1. Hf8NiCo3 in P4/mmm, +2.25% biaxial strain in the (001) plane: PBEsol+DMFT largest screened d-shell local moment in the paramagnetic phase 0.607 μ_B, largest instantaneous d-shell magnetic moment 1.518 μ_B, quasiparticle mass enhancement factor m*/mb 1.565
2. BaCuOS in Pmmm, No. 47, +1.5% uniaxial strain along [001]: AM05 N(E) within ~0.2 eV of EF 0.459 states/eV per atom, Fermi-surface average of vF 4.057 10⁵ m/s